transition-state theory on ωB97M-V//r2SCAN+rVV10 with a CCSD(T) cluster correction run on Si(110):Cl, reaction GeH4(g) + Cl* → H* + GeH3Cl(g) (exchange with a surface group; the two bonds swap partners) at a surface Si atom, 1.25 nm² cell (remark: not checked against measurements; includes the strain of a crowded layer) finished: log₁₀ of the rate of crossing the barrier from the gas, per free site, in s⁻¹, at p = 1 Torr and T = 400 °C = -15.5, log₁₀ of the rate of crossing the barrier from the gas, per free site, in s⁻¹, at p = 1 Torr and T = 600 °C = -11.3, log₁₀ of the rate of crossing the barrier from the gas, per free site, in s⁻¹, at p = 1 Torr and T = 800 °C = -8.7, log₁₀ of the rate of crossing the barrier from the gas, per free site, in s⁻¹, at p = 1 Torr and T = 1000 °C = -6.8, common logarithm of the rate constant in s⁻¹ for the adsorbed reactant to cross the barrier at 400 °C = -8.2